Computed values

Crystal & Space group & Functional & Cell volume per atom [Å³ per atom] \\
\hline
Ta$_{2}$WTe$_{6}$ & C2/m & rev-vdW-DF2 & 26 \\